First-principles data

According to r2SCAN with HSE06 band edges, the point defect Tiᵢ in tetragonal barium metatitanate (remark: further charges may be stable; By its imaginary polar vibration the perfect crystal would distort at 0 K, and these numbers are for the undistorted form) has a transition level below conduction band (+4/+3) of 0.84 eV. According to HSE06, the point defect Zr(Y) in Y₃ScO₆ [Cmc2₁] (Wyckoff 8b, (x, y, z) = (0.2, 0.39, 0.05)) has a transition level below conduction band (0/-1) of 0.24 eV. According to r2SCAN with HSE06 band edges, Si-site vanadium in silicon diphosphate [P6₃/m] has a transition level below conduction band (-2/-3) of 0.31 eV. According to HSE06, the Cl(O)-Si(Zr) complex in monoclinic zirconium(IV) oxide has a transition level below conduction band (+1/-1) of 0.39 eV.